vdW-DF2 gives LiLa₂FeO₆ (R-3, no. 148) (remark: not the ground state) a calculated width of the largest electronic gap close to EF of 0.710 eV and a calculated HOMO-LUMO gap of 0.710 eV.
MS-B86bl predicts that As on the Se site (site 1 of 2) in β-SeO₂ (Pmc2₁, no. 26) (1 in 8) has a net μ_spin per cell of 1 Bohr magnetons and a maximum atom-resolved spin moment of 0.248 Bohr magnetons.
HSE06 predicts that the (110) facet of Hf₂Co₄Ga₃ (C2/m, no. 12) (11.1 Å film) (remark: doubtful: it includes the strain energy of another functional's geometry) has a surface energy of 2.09 J/m2.
optB88-vdW gives a neutral Ge antisite on the C site (next to 4 Ge) in ordered Sn₀.₅Ge₂.₅C (P1, no. 1) (32-atom cell) a density of states within about 0.4 eV of the Fermi energy of 0.034 states/eV per atom.